Computed values

OH-containing amorphous SiO2 (OH/Si molar ratio 1/6, cell composition Si36O75H6), reaction Si-OH + H2S → Si-SH + H2O of one molecule with one Si-OH bond, at one 1.61 Å bond selected for a low transition-state energy, attacked Si coordinated by 4 O, leaving O by 1 H and 1 Si, Si–O–H angle 125° by r²SCAN on r²SCAN+rVV10 geometries (remark: the same calculation in r2SCAN+rVV10 missed its lab check on reaction energies; the glass is a bond-switching model) -> reaction energy (from the free gas and the empty glass, with the by-product removed to the gas, negative if favourable) 0.98 eV
Re_1 on Au(111) by transition-state theory on PBEsol with r²SCAN+rVV10's prefactor (remark: the same calculation in r2SCAN+rVV10 missed its lab check on barriers; only a scale, as the barrier is under 3 kT) -> rate per path of hopping in the easiest direction (250 °C) 1.8e+11 s⁻¹, rate per path of hopping in the easiest direction (400 °C) 3e+11 s⁻¹
amorphous In-Ga-Zn oxide (In:Ga:Zn = 3:2:1), O atom (neighbours Ga at 1.93 Å (which has 4 O), In at 2.18 Å (6 O), In at 2.26 Å (4 O), In at 2.27 Å (6 O); 2.56 Å from the defect) at an O vacancy (charge 0; the missing O was bonded to 2 In and 1 Ga; nearest metals In at 1.5 Å, In at 1.8 Å, Ga at 2.2 Å, In at 3.6 Å and Ga at 3.7 Å) by LAK ΔSCF on r²SCAN geometries (remark: not checked against measurements; a learned potential made the glass; the structure isn't a minimum in HSE06) -> core-level O 1s binding-energy shift (relative to its element's mean in the defect-free film) -0.27 eV
monoclinic HfO2, Y replacing Hf adjacent to the Cu interstitial, charge +1, spin 1/2, about C1 symmetry, nucleus: Hf with 7 O at 2.05 to 2.20 Å and 1 Cu at 2.55 Å, 2.55 Å from the atom with the most spin by HSE (remark: hardly checked against measurements for such a metal; the isotropic part lacks core polarization) -> principal ¹⁷⁷Hf hyperfine value (smallest in size) -5.02 MHz, principal ¹⁷⁷Hf hyperfine value (middle in size) -5.36 MHz, principal ¹⁷⁷Hf hyperfine value (largest in size) -6.11 MHz
non-crystalline GeSe2, one CH4 molecule, at one supercell's bottleneck, with a closest H–Se contact of 2.56 Å and its centre 2.13 Å from the nearest atom of the empty host by r²SCAN on r²SCAN+rVV10 geometries (remark: not checked against measurements; a learned potential made the glass) -> barrier to permeation (highest point of the easiest path through the glass, relative to the free gas) 1.10 eV, barrier to diffusion (highest point of the easiest path through the glass, relative to the lowest site) 1.06 eV
gaseous AsFBr, name: bromofluoroarsenic by G0W0@ωB97X-D3(BJ)//ωB97X-D3(BJ) (remark: not checked against measurements) -> binding energy of occupied level 13 (counted from the highest, with levels of like energy grouped) 24.9 eV, binding energy of occupied level 14 (counted from the highest, with levels of like energy grouped) 36.6 eV
IrF6 adsorbed on Si-terminated IrSi(011) (axes b < a < c) precovered with 7.6 CH3 per nm², periodic surface cell of 1.57 square nanometres by rev-vdW-DF2 (remark: the layer rearranges into a higher form than its reference, and a lower one may exist) -> shortest bond from adsorbate F to surface Si 1.71 Å, longest Ir-F bond length within the adsorbate 2.23 Å
sapphire (Al2O3), Be replacing Al, charge 0, spin 1/2, about C1 symmetry, nucleus: Al with 6 O at 1.82 to 1.97 Å, 1.87 Å from the atom with the most spin by PBEsol on HSE06 geometries -> quadrupole coupling eQVzz/h of ²⁷Al -2.36 MHz, net spin on the atom (in its Voronoi cell) -0.004 electrons